Computed values

compound  symmetry  theory  remark  result  experimental value
lithium nickel chloride Li2NiCl4  Cmmm  r2SCAN+U  -  theoretical least direct gap 3.48 eV  -
Fr2CuCr4O14·2H2O  P-1  HSE06 hybrid DFT  -  theoretical least direct gap 3.81 eV; theoretical band gap with spin-orbit coupling 3.80 eV  -
Bi2O(SO4)2  P-1  HSE06 hybrid DFT  -  theoretical least direct gap 5.20 eV; theoretical band gap with spin-orbit coupling 4.34 eV; theoretical least direct gap with spin-orbit coupling 4.34 eV  -
MnP4O12  C2/c  HSE06 hybrid DFT  -  theoretical least direct gap 2.00 eV  -
sodium yttrium uranium selenide Na3Y2USe6  C2/m  HSE06 hybrid DFT  -  theoretical least direct gap 1.16 eV  -
TlCr(SO4)2  P-3  HSE06 hybrid DFT  -  theoretical least direct gap 4.88 eV; theoretical band gap with spin-orbit coupling 4.83 eV  -
Li2AgPtF8  Cmmm  HSE06 hybrid DFT  -  theoretical least direct gap 2.87 eV; theoretical band gap with spin-orbit coupling 2.80 eV  -
indium hafnium fluoride In2HfF11  Ibam  HSE06 hybrid DFT  -  theoretical least direct gap 3.02 eV; theoretical band gap with spin-orbit coupling 3.00 eV  -
Ruddlesden-Popper Ba2ZrO4  I4/mmm  HSE06 hybrid DFT  -  theoretical least direct gap 4.79 eV; theoretical band gap with spin-orbit coupling 4.60 eV  -
cesium silver mercury fluoride CsAg2Hg2F7  I4/mmm  HSE06 hybrid DFT  -  theoretical least direct gap 2.38 eV; theoretical band gap with spin-orbit coupling 1.35 eV; theoretical least direct gap with spin-orbit coupling 2.30 eV  -
magnesium manganese tin oxide Mg2MnSnO6  R3  HSE06 hybrid DFT  -  theoretical least direct gap 3.61 eV; theoretical band gap with spin-orbit coupling 3.38 eV  -
sodium iron sulfide Na2FeS2  Ibam  HSE06 hybrid DFT  -  theoretical least direct gap 2.31 eV  -
Li2MnCl6  P21/c  HSE06 hybrid DFT  -  theoretical least direct gap 2.16 eV  -
BaNi3V2O8(OH)2  R-3m  HSE06 hybrid DFT  -  theoretical least direct gap 3.85 eV  -
sodium lanthanum protactinium selenide Na2La2PaSe6  C2/m  HSE06 hybrid DFT  -  theoretical least direct gap 2.06 eV  -
half-Heusler TiRhBi  -  r2SCAN meta-GGA  -  theoretical least direct gap 1.68 eV; theoretical band gap with spin-orbit coupling 0.87 eV  -
thallium calcium thorium selenide Tl2CaThSe4  P2/m  HSE06 hybrid DFT  -  theoretical least direct gap 1.92 eV; theoretical band gap with spin-orbit coupling 1.83 eV; theoretical least direct gap with spin-orbit coupling 1.88 eV  -
C11H9AuCl3N  P-1  HSE06 hybrid DFT  -  theoretical least direct gap 2.62 eV; theoretical band gap with spin-orbit coupling 2.67 eV; theoretical least direct gap with spin-orbit coupling 2.67 eV  -
rubidium iron neptunium oxide Rb2FeNpO6  Fm-3m  HSE06 hybrid DFT  -  theoretical least direct gap 2.42 eV; theoretical band gap with spin-orbit coupling 2.22 eV  -
magnesium hafnium oxide MgHfO3  R3c  HSE06 hybrid DFT  -  theoretical least direct gap 6.94 eV; theoretical band gap with spin-orbit coupling 6.90 eV; theoretical least direct gap with spin-orbit coupling 6.90 eV  -
gallium rhodium sulfide GaRhS3  Pnma  HSE06 hybrid DFT  -  theoretical least direct gap 2.73 eV; theoretical band gap with spin-orbit coupling 2.67 eV  -
sodium yttrium molybdenum oxide Na3Y2MoO6  C2/m  HSE06 hybrid DFT  -  theoretical least direct gap 3.26 eV  -
Nd3EuO4Cl4  Pmm2  HSE06 hybrid DFT  4f levels left out  theoretical least direct gap 2.86 eV  -
AgGaSiSe4  I-4  HSE06 hybrid DFT  -  theoretical least direct gap 2.87 eV; theoretical band gap with spin-orbit coupling 2.64 eV  AgGaSiSe4 (orthorhombic): band gap 2.63 eV
BaNd2Mo4O16  C2/c  HSE06 hybrid DFT  4f levels left out  theoretical least direct gap 4.85 eV  -
Mg3Te2Se  Cc  GW (G₀W₀@r2SCAN)  -  theoretical least direct gap 4.05 eV; quasiparticle weight at valence top 0.79; quasiparticle weight at conduction bottom 0.82; theoretical band gap with spin-orbit coupling 3.85 eV; theoretical least direct gap with spin-orbit coupling 3.85 eV  -
PmTiSbO6  P-31c  HSE06 hybrid DFT  4f levels left out  theoretical least direct gap 4.86 eV; theoretical band gap with spin-orbit coupling 4.80 eV; theoretical least direct gap with spin-orbit coupling 4.85 eV  -
cesium cobalt titanium sulfide Cs2CoTiS4  Fddd  HSE06 hybrid DFT  -  theoretical least direct gap 3.24 eV  -
BaSiSe3  C2/m  HSE06 hybrid DFT  -  theoretical least direct gap 3.11 eV; theoretical band gap with spin-orbit coupling 2.98 eV  -
calcium niobium nitride Ca2NbN3  C2/c  HSE06 hybrid DFT  -  theoretical least direct gap 2.57 eV; theoretical band gap with spin-orbit coupling 2.05 eV  -
SrNiF6  R-3m  HSE06 hybrid DFT  -  theoretical least direct gap 3.93 eV; theoretical band gap with spin-orbit coupling 3.92 eV  -
C4H7N3O2  P21/c  HSE06 hybrid DFT  -  theoretical least direct gap 4.85 eV; theoretical band gap with spin-orbit coupling 4.78 eV  -